The etch step (*O)3SiF + HCl(g) + H2O(g) → (*O)2SiClF + *OH + H2O(g) (HCl breaking the Si-O back bond, with H2O as the proton's relay) on α-cristobalite SiO2(101) with 4.9 single silanols per nm² (1.63 nm² cell) was studied in r²SCAN+rVV10 (remark: this method missed its lab check on barriers; a better way to the gas may need less; a lower adsorbed state, with the proton already passed, may exist), where its effective activation energy Ea,eff (largest rise from any state to any subsequent state, desorption included) equals 1.93 eV.
a single Cu atom adsorbed on clean MgO(100) (adsorbed without reacting with the surface) was studied in HSE06+D3(BJ)//r²SCAN+rVV10 (remark: the same calculation in r2SCAN+rVV10 missed its lab check), where its E_bind vs. free atom (> 0 if bound) equals 1.10 eV.
Within HSE06, F on O's site in monoclinic ZrO2 [P21/c] (charge 0, spin 1/2, on the O site with 3 Zr at a mean 2.09 Å, about C1 symmetry, nucleus: Zr with 7 O at 2.06 to 2.29 Å, 5.73 Å from the atom with the most spin) (remark: hardly checked against measurements for such a metal; the orbital term is left out, and may be large; the isotropic part lacks core polarization) is found to have a ⁹¹Zr anisotropic hyperfine coupling constant b (A∥ = a + 2b) of 0.44 MHz.
gaseous [Ti(CF3)4]2 was studied in PBE0-D3(BJ) (remark: a species has a lower, rearranged form), where its shortest centre–ligand Ti–C bond length equals 2.107 Å, its longest Ti–C distance from central atom to ligand equals 2.815 Å, its intrinsic atomic orbital charge on the central Ti equals 1.19 e, its q(Ti) of the central atom from Bader analysis equals 2.00 e and its intramolecular distance between the two central atoms equals 4.170 Å.
A Ga atom (bonded to 5 O; 3.83 Å from the defect) at an O vacancy holding two H (charge +2; as one H on metal and a hydroxyl; the missing O was bonded to 1 In and 2 Ga; nearest metals Ga at 1.6 Å, In at 2.1 Å, Ga at 2.7 Å, Ga at 3.0 Å and In at 3.2 Å) in non-crystalline In-Ga oxide of metal composition In:Ga = 1:1 was studied in HSE06 on r²SCAN geometries (remark: such values missed their lab check; a learned potential made the glass), where its quadrupole interaction constant C_Q of the ⁷¹Ga nucleus equals -16.7 MHz.
Within r²SCAN+rVV10, the reaction Ru(EtCp)(NC4H4) → Ru(NC4H4)* + EtCp* (Ru(EtCp)(NC4H4) = (ethylcyclopentadienyl)(pyrrolyl)ruthenium) on Cu₂O(100) model of the Cu native oxide, with 5.6 bridging OH sites per nm² (1.43 nm² supercell) (remark: not checked against measurements) is found to have a reaction energy from the separated reactants to the adsorbed products of 1.08 eV.
the polar Pca2₁ phase of HfO₂ with 6.25 cat.% Si and 6.25 cat.% Ce (zero pressure, one Hf₂₈Si₂Ce₂O₆₄ SQS) was studied in r²SCAN+rVV10 (remark: not checked against measurements), where its mean electronic dielectric constant equals 4.77.
The reaction [C4H9S]* + MoO2Cl2 → Cl* + [C4H9S]MoO2Cl at a full inhibitor layer of butanethiol (bound by BuSH → C4H9S* + ½ H2; 6.1 per nm²), less one molecule per cell, on bare Cu(111) (1.48 nm² cell, gas at 10 Pa) was studied in transition-state theory on optB88-vdW//r²SCAN+rVV10 (remark: not checked against measurements; from a constrained structure, not a true saddle; the top may be a constrained point on the way into the layer; with estimated vibrations), where its Arrhenius activation energy referenced to the adsorbed state at 400 °C equals 0.34 eV, its log10(k/s⁻¹) from the adsorbed state at 400 °C equals 9.9, its log10 of the reverse rate constant in s⁻¹ at 400 °C equals 10.9 and its log10 γ (γ = reaction probability per collision) at 400 °C equals -2.6.
SiBr4 adsorbed on Si-terminated C49-TiSi2(021) (axes a < c < b) was studied in r²SCAN+rVV10//rev-vdW-DF2 (remark: the same calculation in rev-vdW-DF2 missed its lab check on binding energies), where its G_ads (harmonic), 10 Pa, 200 °C equals 0.83 eV, its G_ads (harmonic), 10 Pa, 300 °C equals 1.08 eV and its G_ads (harmonic), 10 Pa, 400 °C equals 1.33 eV.
polar o-phase ZrO₂ with Si replacing 12.5% of the cations plane by plane, in adjacent cation planes normal to its a axis (Zr₂₈Si₄O₆₄ supercell, zero stress) was studied in r2SCAN (remark: not checked against measurements), where its cell parameter a equals 5.221 Å, its unit-cell edge b equals 5.027 Å and its lattice parameter c equals 5.073 Å.
Within r²SCAN+rVV10, a Si atom (in Cl5Si2; bonded to 3 Cl and Si) of reacted Si2Cl6 (split into Cl5Si2 (on O) and Cl (with no bond to the surface)) on amorphous HfO2 with 6.7 OH per nm² (coverage 0.84 per nm²) (remark: one small patch, and a learned potential made the glass; other products may be lower) is found to have a Si-Cl bond length (min) of 2.04 Å, a max. Si-Cl bond distance of 2.07 Å, a d_Si-Si of 2.36 Å and a height above the topmost non-hydrogen atom of the adsorbate-free surface of 0.6 Å.
La-doped m-Hf₀.₅Zr₀.₅O₂ (space group P21/c), 6.25 cat.% La, with 1.56% compensating and 1.56% uncompensated vacancies on the O sites (zero pressure, one Hf₁₅Zr₁₅La₂O₆₂ SQS) was studied in r²SCAN+rVV10, where its CN_eff(La) equals 5.6, its average bond distance of La to its bonded neighbors equals 2.387 Å, its CN_eff(Hf) equals 6.6, its average bond distance of Hf to its bonded neighbors equals 2.127 Å, its CN_eff(Zr) equals 6.6 and its average bond distance of Zr to its bonded neighbors equals 2.141 Å.
Ti2Rh [I4/mmm] was studied in RPBE, where its unit-cell edge length a equals 3.091 Å and its c equals 9.9307 Å. In experiments on it, a = 3.06, c = 9.81 Å (MoSi2 type, alloy with 30 at.% Rh).
A B dopant on an As site in zincblende gallium arsenide [F4̄3m] (BTE-RTA, T = 300 K, q = -2, n_def = 1e20 cm⁻³, carrier-phonon scattering not included) was studied in PBEsol (partly with r²SCAN force constants) + T-matrix and Boltzmann transport (remark: the same calculation in r2SCAN missed its lab check on dopants that give free carriers; the defect's scattering is probably a little low), where its frequency below which phonons carry 50% of the heat equals 1.4 THz and its phonon mean free path ℓ at which the normalised accumulated κ is 50% equals 260 nm.
aqueous [Co(OH)(H2O)5]⁺ (octahedral, quartet) was studied in B3LYP-D4/C-PCM with 12 explicit outer waters, where its mean Co–OH bond distance equals 2.023 Å, its average Co–Ow bond distance equals 2.177 Å, its average number of solute–outer water hydrogen bonds with the solute as donor equals 10 and its ⟨nHB⟩ accepted from outer-shell waters equals 5.7.
Within harmonic transition-state theory on optB88-vdW//rev-vdW-DF2, the reaction Ti(CH3)CpCl2* → TiCpCl2* + CH3* on Al-terminated Al3Ti(110) (remark: the same calculation in rev-vdW-DF2 missed its lab check on barriers; the barrier may be far too high, as the path may not begin at the reactant's lowest pose; only an estimate, as no saddle converged) is found to have a log₁₀ of the forward rate constant kf (s⁻¹) at 200 °C of 8.0, a log₁₀ of the forward rate constant kf (s⁻¹) at 300 °C of 8.8, a log₁₀ of the forward rate constant kf (s⁻¹) at 400 °C of 9.4 and a log10 kb (s⁻¹ per site, unit coverages) at 300 °C of 2.1.
aqueous [ZrF(H2O)7]³⁺ (dodecahedral, singlet) was studied in ωB97M-V/SMD//B3LYP-D4 with no outer waters, where its ε_HOMO equals -12.962 eV, its lowest virtual orbital energy εL (possibly a diffuse state) equals 0.233 eV, its solvation free energy (continuum model) equals -1958.4 kJ mol⁻¹ and its dipole moment μ about the centre of mass equals 14.78 D.
Within r²SCAN+rVV10, a bilayer of α-In2Se3 (fourfold side down) in AbBcA AbBcA stacking (sites labeled bottom to top, uppercase for anions and lowercase for cations) (remark: not checked against measurements; rough, as the gap is nearly or fully closed; a layer's own planes slip at some shifts, so it may keep its form only by symmetry) is found to have an energy relative to AbBcA BcCaB stacking of 95.92 meV per unit cell, a van der Waals gap (distance between facing atomic planes) of 3.893 Å and a potential step ΔV (upper minus lower vacuum) of -2480.7 mV.
Within r²SCAN molecular dynamics, the N recoil in silicon nitride (Si₃N₄) (β-Si₃N₄ structure, PKA off the threefold axes with 3 Si neighbors, 182-atom supercell, 0 K, recoil direction [-0.03 -0.1 0.13 1], 60° from the direction to a bonded neighbor, impact parameter 0.3 Å with the Si atom 3.4 Å ahead) (remark: not checked against measurements) is found to have a stored defect energy after relaxation (56.3 eV PKA) of 10.77 eV and a stored defect energy after relaxation (61.6 eV PKA) of 9.93 eV.
Within r2SCAN, a Ga atom (bonded to 5 O at 1.87 to 2.00 Å) in non-crystalline Ga-Zn oxide of metal composition Ga:Zn = 1:1 (defect-free, melt-quenched sample 2) (remark: such values missed their lab check; a learned potential made the glass) is found to have a quadrupole interaction constant C_Q of the ⁷¹Ga nucleus of 18.6 MHz and an asymmetry ηQ of the quadrupole coupling tensor of 0.48.
Interstitial O in 3C-SiC [F-43m] (neutral) was studied in r2SCAN (remark: rough, as an atom is too loosely held to be harmonic), where its O–C stretching force constant for the nearest C atom equals 28.3 eV/Å², its O–Si stretching force constant for the nearest Si atom equals 30.6 eV/Å², its radial O–Si force constant kr (2nd closest neighbouring Si atom) equals -1.0 eV/Å² and its k_stretch(O–C) for the 2nd–3rd closest C atoms to O equals 5.2 eV/Å².
Within HSE06 on r²SCAN geometries, a Zn atom (bonded to 4 O at 1.90 to 2.17 Å) in InGaZnO₄ quenched into the amorphous state at 3 K ps⁻¹ (defect-free, melt-quenched sample 5) (remark: such values missed their lab check; a learned potential made the glass) is found to have a C_Q(⁶⁷Zn) of 27.6 MHz.
RhAl (CsCl prototype), Σ3 (111)[11̄0] symmetric tilt grain boundary, Co on Al site (on the Al site under the strongest compression, 1 solute/0.61 nm²) was studied in r2SCAN (remark: not checked against measurements), where its E_seg relative to a substitutional site in bulk RhAl (negative if bound) equals 0.12 eV.
Within ωB97M-V//ωB97X-D3(BJ), loss of a neutral Br atom from gaseous AlBr⁻ to give Al⁻ (remark: not checked against measurements) is found to have a ΔE_diss(0 K) of 4.35 eV.